Task: estimate the r²SCAN result for CuNiS2 (Pmn21).
Answer: absolute value of the nuclear quadrupole coupling constant of nickel 20.9 MHz and highest Ni NQR frequency 10.5 MHz

Task: estimate the r2SCAN shifted to the HSE06 gap result for CoCr2Se3S (Cm).
Answer: long-wavelength index of refraction 3.46, high-frequency dielectric constant ε_∞ 12.0, index of refraction n for 589 nm light 3.95, long-wavelength birefringence 0.257, refractive-index anisotropy at 589 nm 0.627 and E_onset (direct absorption, α = 1/μm) 1.60 eV

Q: What does r2SCAN+rVV10 give for LaY2ScSb4 (P2/m)?
A: The calculated bandgap is 0.0 eV.

Task: estimate the r2SCAN+U result for monoclinic K3Sc2MoO6 (C2/m).
Answer: cell volume per atom 14 A^3/atom

Q: What does r²SCAN give for BaNiIrGa (R3m)?
A: The ⟨V_Bader⟩(Ba) is 28.5 Å³, the ⟨V_Bader⟩(Ni) is 16.1 Å³, the ⟨V_Bader⟩(Ir) is 27.6 Å³ and the ⟨V_Bader⟩(Ga) is 16.8 Å³.

Q: What does r2SCAN+U give for orthorhombic Ag2NiInF7 (Imma)?
A: The B/G is 3.52, the v_l is 4.35 km/s, the transverse sound velocity is 1.97 km/s, the average sound velocity is 2.23 km/s, the Θ_D is 274 K and the minimum phonon thermal conductivity is 0.79 W/(m·K).

Task: estimate the r²SCAN result for cubic ScCoNiIn (F-43m).
Answer: unscreened intraband plasma energy 3.89 eV, lowest plasmon energy 13.59 eV, opaque-surface solar absorptance α_sol 45 %, daylight transmittance of a 10 nm film 27 % and mean interband ε″ (800–2500 nm) 29

Task: estimate the r2SCAN with spin–orbit coupling result for K4CuAgSb2 (C2/m).
Answer: spin splitting ΔE_VB 0.00 meV, valence-band spin-splitting strength α_v 0.00 eV Å, spin splitting of the conduction band 0.00 meV and spin-splitting strength α in the conduction band 0.00 eV Å